DFT results

Formula & Space group & Case & Functional & Remark & Result & measured \\
\hline
Mg3VO4 & Pm-3m & temperature: 300, grain: 20 & r²SCAN+U & without scattering by spins & lattice thermal conductivity along the most conductive direction at 300 K (BTE, r2SCAN+U) 44.81 W m⁻¹ K⁻¹; r2SCAN+U BTE mean phonon thermal conductivity at 300 K neglecting phonon-isotope scattering 47.10 W m⁻¹ K⁻¹; r2SCAN+U phonon thermal conductivity in the a direction at 300 K from Boltzmann transport theory 44.81 W m⁻¹ K⁻¹; r2SCAN+U phonon thermal conductivity in the b direction at 300 K from the Boltzmann transport equation 44.81 W m⁻¹ K⁻¹; κ_ph ∥ c (300 K, BTE, r2SCAN with Hubbard U) 44.81 W m⁻¹ K⁻¹ & - \\
CoAl(BO3)2 & R-3 & temperature: 300 & r²SCAN+U+rVV10 & - & lattice thermal conductivity along the most conductive direction at 300 K (BTE, r2SCAN+U) 54.81 W m⁻¹ K⁻¹; r2SCAN+U BTE mean phonon thermal conductivity at 300 K neglecting phonon-isotope scattering 51.72 W m⁻¹ K⁻¹; four-phonon contribution to the total scattering rate of heat-carrying phonons at 300 K (BTE, r2SCAN+U) 2.0 %; r2SCAN+U BTE phonon MFP at 50% thermal conductivity accumulation at 300 K 71.2 nm; r2SCAN+U phonon thermal conductivity in the a direction at 300 K from Boltzmann transport theory 54.81 W m⁻¹ K⁻¹; r2SCAN+U phonon thermal conductivity in the b direction at 300 K from the Boltzmann transport equation 54.81 W m⁻¹ K⁻¹ & - \\
Mg1 O2 V1 & R-3m, rhombohedral & temperature: 300 & r²SCAN+U & without scattering by spins & lattice thermal conductivity along the most conductive direction at 300 K (BTE, r2SCAN+U) 40.45 W m⁻¹ K⁻¹; r2SCAN+U BTE mean phonon thermal conductivity at 300 K neglecting phonon-isotope scattering 39.12 W m⁻¹ K⁻¹; r2SCAN+U phonon thermal conductivity in the a direction at 300 K from Boltzmann transport theory 40.45 W m⁻¹ K⁻¹; r2SCAN+U phonon thermal conductivity in the b direction at 300 K from the Boltzmann transport equation 40.45 W m⁻¹ K⁻¹; κ_ph ∥ c (300 K, BTE, r2SCAN with Hubbard U) 30.71 W m⁻¹ K⁻¹ & - \\
Lu2 Mo1 O6 & P2/c, monoclinic & temperature: 300 & r²SCAN+U & - & lattice thermal conductivity along the most conductive direction at 300 K (BTE, r2SCAN+U) 5.21 W m⁻¹ K⁻¹; r2SCAN+U BTE mean phonon thermal conductivity at 300 K neglecting phonon-isotope scattering 4.37 W m⁻¹ K⁻¹; four-phonon contribution to the total scattering rate of heat-carrying phonons at 300 K (BTE, r2SCAN+U) 4.7 %; r2SCAN+U BTE phonon MFP at 50% thermal conductivity accumulation at 300 K 42.7 nm; r2SCAN+U phonon thermal conductivity in the a direction at 300 K from Boltzmann transport theory 3.79 W m⁻¹ K⁻¹; r2SCAN+U phonon thermal conductivity in the b direction at 300 K from the Boltzmann transport equation 5.21 W m⁻¹ K⁻¹ & - \\
FeSbO4 & Cmmm & temperature: 300 & r²SCAN+U & without scattering by spins & lattice thermal conductivity along the most conductive direction at 300 K (BTE, r2SCAN+U) 41.77 W m⁻¹ K⁻¹; r2SCAN+U BTE mean phonon thermal conductivity at 300 K neglecting phonon-isotope scattering 29.42 W m⁻¹ K⁻¹; r2SCAN+U phonon thermal conductivity in the a direction at 300 K from Boltzmann transport theory 18.26 W m⁻¹ K⁻¹; r2SCAN+U phonon thermal conductivity in the b direction at 300 K from the Boltzmann transport equation 27.59 W m⁻¹ K⁻¹; κ_ph ∥ c (300 K, BTE, r2SCAN with Hubbard U) 41.77 W m⁻¹ K⁻¹ & - \\
Co3 La5 Nb1 O13 & P21, monoclinic & temperature: 300 & r²SCAN+U & without scattering by spins & lattice thermal conductivity along the most conductive direction at 300 K (BTE, r2SCAN+U) 2.46 W m⁻¹ K⁻¹; r2SCAN+U BTE mean phonon thermal conductivity at 300 K neglecting phonon-isotope scattering 2.19 W m⁻¹ K⁻¹; r2SCAN+U phonon thermal conductivity in the a direction at 300 K from Boltzmann transport theory 2.18 W m⁻¹ K⁻¹; r2SCAN+U phonon thermal conductivity in the b direction at 300 K from the Boltzmann transport equation 1.96 W m⁻¹ K⁻¹; κ_ph ∥ c (300 K, BTE, r2SCAN with Hubbard U) 2.45 W m⁻¹ K⁻¹ & - \\
O6 Pt2 Ti1 & P42/mnm, tetragonal & temperature: 300 & r²SCAN+U & - & lattice thermal conductivity along the most conductive direction at 300 K (BTE, r2SCAN+U) 36.20 W m⁻¹ K⁻¹; r2SCAN+U BTE mean phonon thermal conductivity at 300 K neglecting phonon-isotope scattering 30.19 W m⁻¹ K⁻¹; four-phonon contribution to the total scattering rate of heat-carrying phonons at 300 K (BTE, r2SCAN+U) 3.7 %; r2SCAN+U BTE phonon MFP at 50% thermal conductivity accumulation at 300 K 85.0 nm; r2SCAN+U phonon thermal conductivity in the a direction at 300 K from Boltzmann transport theory 26.69 W m⁻¹ K⁻¹; r2SCAN+U phonon thermal conductivity in the b direction at 300 K from the Boltzmann transport equation 26.69 W m⁻¹ K⁻¹ & - \\
zeta-V2O5 & C2/m, monoclinic & temperature: 300 & r²SCAN+U & - & lattice thermal conductivity along the most conductive direction at 300 K (BTE, r2SCAN+U) 8.48 W m⁻¹ K⁻¹; four-phonon contribution to the total scattering rate of heat-carrying phonons at 300 K (BTE, r2SCAN+U) 12.9 %; r2SCAN+U BTE phonon MFP at 50% thermal conductivity accumulation at 300 K 28.6 nm; r2SCAN+U phonon thermal conductivity in the a direction at 300 K from Boltzmann transport theory 3.02 W m⁻¹ K⁻¹; r2SCAN+U phonon thermal conductivity in the b direction at 300 K from the Boltzmann transport equation 8.48 W m⁻¹ K⁻¹; κ_ph ∥ c (300 K, BTE, r2SCAN with Hubbard U) 4.37 W m⁻¹ K⁻¹ & V2O5 (Pmmn): thermal conductivity 4.4 W/(m K) (298 K) \\
NiPd4O5 & P42/m & temperature: 300 & r²SCAN+U & without scattering by spins & lattice thermal conductivity along the most conductive direction at 300 K (BTE, r2SCAN+U) 52.38 W m⁻¹ K⁻¹; r2SCAN+U BTE mean phonon thermal conductivity at 300 K neglecting phonon-isotope scattering 50.44 W m⁻¹ K⁻¹; r2SCAN+U phonon thermal conductivity in the a direction at 300 K from Boltzmann transport theory 43.05 W m⁻¹ K⁻¹; r2SCAN+U phonon thermal conductivity in the b direction at 300 K from the Boltzmann transport equation 43.05 W m⁻¹ K⁻¹; κ_ph ∥ c (300 K, BTE, r2SCAN with Hubbard U) 52.38 W m⁻¹ K⁻¹ & - \\
Li1 Lu1 Mo3 O8 & P63mc, hexagonal & temperature: 300 & r²SCAN+U & - & lattice thermal conductivity along the most conductive direction at 300 K (BTE, r2SCAN+U) 8.46 W m⁻¹ K⁻¹; r2SCAN+U BTE mean phonon thermal conductivity at 300 K neglecting phonon-isotope scattering 7.55 W m⁻¹ K⁻¹; four-phonon contribution to the total scattering rate of heat-carrying phonons at 300 K (BTE, r2SCAN+U) 2.9 %; r2SCAN+U BTE phonon MFP at 50% thermal conductivity accumulation at 300 K 61.1 nm; r2SCAN+U phonon thermal conductivity in the a direction at 300 K from Boltzmann transport theory 8.46 W m⁻¹ K⁻¹; r2SCAN+U phonon thermal conductivity in the b direction at 300 K from the Boltzmann transport equation 8.46 W m⁻¹ K⁻¹ & - \\
Mg3 Ni4 O8 & R-3m, rhombohedral & temperature: 300 & r²SCAN+U & without scattering by spins & lattice thermal conductivity along the most conductive direction at 300 K (BTE, r2SCAN+U) 14.69 W m⁻¹ K⁻¹; r2SCAN+U BTE mean phonon thermal conductivity at 300 K neglecting phonon-isotope scattering 14.89 W m⁻¹ K⁻¹; r2SCAN+U phonon thermal conductivity in the a direction at 300 K from Boltzmann transport theory 14.69 W m⁻¹ K⁻¹; r2SCAN+U phonon thermal conductivity in the b direction at 300 K from the Boltzmann transport equation 14.69 W m⁻¹ K⁻¹; κ_ph ∥ c (300 K, BTE, r2SCAN with Hubbard U) 14.11 W m⁻¹ K⁻¹ & - \\
Mg4 Ni1 O5 & R-3m, rhombohedral & temperature: 300 & r²SCAN+U & without scattering by spins & lattice thermal conductivity along the most conductive direction at 300 K (BTE, r2SCAN+U) 28.33 W m⁻¹ K⁻¹; r2SCAN+U BTE mean phonon thermal conductivity at 300 K neglecting phonon-isotope scattering 26.07 W m⁻¹ K⁻¹; r2SCAN+U phonon thermal conductivity in the a direction at 300 K from Boltzmann transport theory 28.33 W m⁻¹ K⁻¹; r2SCAN+U phonon thermal conductivity in the b direction at 300 K from the Boltzmann transport equation 28.33 W m⁻¹ K⁻¹; κ_ph ∥ c (300 K, BTE, r2SCAN with Hubbard U) 15.58 W m⁻¹ K⁻¹ & - \\
Cu1 O1 Rb1 & I4/mmm, tetragonal & temperature: 300 & r²SCAN+U & - & lattice thermal conductivity along the most conductive direction at 300 K (BTE, r2SCAN+U) 2.06 W m⁻¹ K⁻¹; r2SCAN+U BTE mean phonon thermal conductivity at 300 K neglecting phonon-isotope scattering 1.99 W m⁻¹ K⁻¹; four-phonon contribution to the total scattering rate of heat-carrying phonons at 300 K (BTE, r2SCAN+U) 10.0 %; r2SCAN+U BTE phonon MFP at 50% thermal conductivity accumulation at 300 K 16.8 nm; r2SCAN+U phonon thermal conductivity in the a direction at 300 K from Boltzmann transport theory 1.94 W m⁻¹ K⁻¹; r2SCAN+U phonon thermal conductivity in the b direction at 300 K from the Boltzmann transport equation 1.94 W m⁻¹ K⁻¹ & - \\
Gd1 O6 Ta1 Ti1 & Pna21, orthorhombic & temperature: 300 & r²SCAN+U & without scattering by spins & lattice thermal conductivity along the most conductive direction at 300 K (BTE, r2SCAN+U) 7.29 W m⁻¹ K⁻¹; r2SCAN+U BTE mean phonon thermal conductivity at 300 K neglecting phonon-isotope scattering 5.72 W m⁻¹ K⁻¹; r2SCAN+U phonon thermal conductivity in the a direction at 300 K from Boltzmann transport theory 4.38 W m⁻¹ K⁻¹; r2SCAN+U phonon thermal conductivity in the b direction at 300 K from the Boltzmann transport equation 5.28 W m⁻¹ K⁻¹; κ_ph ∥ c (300 K, BTE, r2SCAN with Hubbard U) 7.29 W m⁻¹ K⁻¹ & - \\
Cs1 Cu3 O2 & P-3m1, trigonal & temperature: 300 & r²SCAN+U & - & lattice thermal conductivity along the most conductive direction at 300 K (BTE, r2SCAN+U) 1.60 W m⁻¹ K⁻¹; r2SCAN+U BTE mean phonon thermal conductivity at 300 K neglecting phonon-isotope scattering 1.24 W m⁻¹ K⁻¹; four-phonon contribution to the total scattering rate of heat-carrying phonons at 300 K (BTE, r2SCAN+U) 20.5 %; r2SCAN+U BTE phonon MFP at 50% thermal conductivity accumulation at 300 K 3.1 nm; r2SCAN+U phonon thermal conductivity in the a direction at 300 K from Boltzmann transport theory 1.60 W m⁻¹ K⁻¹; r2SCAN+U phonon thermal conductivity in the b direction at 300 K from the Boltzmann transport equation 1.60 W m⁻¹ K⁻¹ & - \\